Ti₂ZnN MAX phase, uniaxial strain ε = -2.4% along [11̄00] by MACE-MPA-0 (machine-learned potential) (remark: without LO-TO splitting) → maximum zone-center phonon frequency (no LO-TO splitting) 501 cm^-1
InGa2Al (P4/mmm) by hybrid DFT (HSE06) (remark: doubtful: it relaxed to a cell whose proportions differ from the given one's by over 8%; without LO-TO splitting) → maximum zone-center phonon frequency (no LO-TO splitting) 179 cm^-1
ZrMo₂N (P4/nmm, tetragonal) by DFT-PBEsol (remark: without LO-TO splitting) → maximum zone-center phonon frequency (no LO-TO splitting) 558 cm^-1
TiAl (P6̄m2, hexagonal) by DFT (r2SCAN) (remark: without LO-TO splitting) → maximum zone-center phonon frequency (no LO-TO splitting) 353 cm^-1
InGa₃P₄ (P4̄3m, cubic), with the lattice vectors of InGa₃As₄ by PET-OMat-S+D3(BJ) (machine-learned potential) (remark: without LO-TO splitting) → maximum zone-center phonon frequency (no LO-TO splitting) 314 cm^-1
BaPdZn2 (R-3m), on the lattice of BaCuZn2 by DFT (r2SCAN) (remark: without LO-TO splitting) → maximum zone-center phonon frequency (no LO-TO splitting) 204 cm^-1
AgZn2GaSe4 (I-42m), -2.4% uniaxial strain along [110] by hybrid DFT (HSE06) (remark: without LO-TO splitting) → maximum zone-center phonon frequency (no LO-TO splitting) 254 cm^-1
HgSc₂Se₂Te₂ (C2, monoclinic), +3% biaxial (001) strain at constant perpendicular cell length by DFT (r2SCAN) (remark: without LO-TO splitting) → maximum zone-center phonon frequency (no LO-TO splitting) 271 cm^-1
Ca₂Cd₂AsS₂Cl (Imm2, orthorhombic) by DFT (r2SCAN) (remark: without LO-TO splitting) → maximum zone-center phonon frequency (no LO-TO splitting) 362 cm^-1
PbOsF₆ (R3̄, rhombohedral) by MACE-MPA-0 (machine-learned potential) (remark: without LO-TO splitting) → maximum zone-center phonon frequency (no LO-TO splitting) 589 cm^-1
BaSr2O3 (Immm) by DFT (r2SCAN) (remark: without LO-TO splitting) → maximum zone-center phonon frequency (no LO-TO splitting) 352 cm^-1
FeCo₂Pd (P4mm, tetragonal) by DFT-PBEsol (remark: without LO-TO splitting) → maximum zone-center phonon frequency (no LO-TO splitting) 285 cm^-1
Ge₉Si₅ (R3m, rhombohedral) by DFT (r2SCAN) (remark: without LO-TO splitting) → maximum zone-center phonon frequency (no LO-TO splitting) 475 cm^-1
Mg₂ZrN₂ (P3̄m1, trigonal) by DFT-PBEsol (remark: without LO-TO splitting) → maximum zone-center phonon frequency (no LO-TO splitting) 482 cm^-1
LaAgCdP₂ (P3m1, trigonal) by PET-OMat-S (machine-learned potential) (remark: without LO-TO splitting) → maximum zone-center phonon frequency (no LO-TO splitting) 268 cm^-1
NiSbTe (P3m1, trigonal) by optB88-vdW (remark: without LO-TO splitting) → maximum zone-center phonon frequency (no LO-TO splitting) 216 cm^-1
PtAu₃ (Pm3̄m, cubic), with the lattice vectors of PtPd₃ by DFT (r2SCAN) (remark: without LO-TO splitting) → maximum zone-center phonon frequency (no LO-TO splitting) 211 cm^-1
CsRbK₂Cd₄As₄ (C2/m, monoclinic), uniaxial strain ε = +2.4% along [001] by DFT (r2SCAN) (remark: without LO-TO splitting) → maximum zone-center phonon frequency (no LO-TO splitting) 195 cm^-1
LaCd₅ (P6/mmm, hexagonal) by optB88-vdW (remark: without LO-TO splitting) → maximum zone-center phonon frequency (no LO-TO splitting) 192 cm^-1
SrMgZn₂F₈ (Cmmm, orthorhombic), under biaxial strain of +1.6% in the (001) plane by DFT-PBEsol (remark: without LO-TO splitting) → maximum zone-center phonon frequency (no LO-TO splitting) 474 cm^-1
Ge₅C₃ (R3m, rhombohedral), with the lattice vectors of Si₅C₃ by PET-OMAD-S (machine-learned potential) (remark: without LO-TO splitting) → maximum zone-center phonon frequency (no LO-TO splitting) 1015 cm^-1
PbSnSSe (R3m, rhombohedral), uniaxial strain ε = +0.8% along [11̄00] by CHGNet 0.3.0 (machine-learned potential) (remark: doubtful: the cells may differ in a second way, such as a distortion that only some of them made, so their differences needn't come from the stated change; without LO-TO splitting) → maximum zone-center phonon frequency (no LO-TO splitting) 157 cm^-1
TaNiSi (F4̄3m, cubic) by vdW-DF3-opt1 (remark: without LO-TO splitting) → maximum zone-center phonon frequency (no LO-TO splitting) 304 cm^-1
Sr₂Zn₄AlInSi₂ (C2, monoclinic) by PET-MAD-S 1.6 (machine-learned potential) (remark: without LO-TO splitting) → maximum zone-center phonon frequency (no LO-TO splitting) 335 cm^-1
Y₄Ru₃Pd (P4/mmm, tetragonal) by PET-OMat-S (machine-learned potential) (remark: without LO-TO splitting) → maximum zone-center phonon frequency (no LO-TO splitting) 213 cm^-1
CdZn₃S₄ (R3m, rhombohedral), at 3 GPa by hybrid DFT (HSE06) (remark: without LO-TO splitting) → maximum zone-center phonon frequency (no LO-TO splitting) 359 cm^-1
Sn₂AsSe (R3̄m, rhombohedral), with the lattice vectors of Sn₂AsTe by DFT-PBEsol (remark: without LO-TO splitting) → maximum zone-center phonon frequency (no LO-TO splitting) 129 cm^-1
Ca2ZnSSe2 (Cmc21) by MACE-MPA-0 (machine-learned potential) (remark: without LO-TO splitting) → maximum zone-center phonon frequency (no LO-TO splitting) 296 cm^-1
MnAu5 (Cmmm) by hybrid DFT (HSE06) (remark: without LO-TO splitting) → maximum zone-center phonon frequency (no LO-TO splitting) 167 cm^-1
ZrCo₂BSi (I4mm, tetragonal) by DFT-PBEsol (remark: without LO-TO splitting) → maximum zone-center phonon frequency (no LO-TO splitting) 545 cm^-1
KC₂O₂ (C2/m, monoclinic) by DFT-PBEsol (remark: without LO-TO splitting) → maximum zone-center phonon frequency (no LO-TO splitting) 1797 cm^-1
Cr₃N₂ (R3̄m, rhombohedral), uniaxial strain ε = -0.8% along [11̄00] by MACE-MPA-0 (machine-learned potential) (remark: without LO-TO splitting) → maximum zone-center phonon frequency (no LO-TO splitting) 463 cm^-1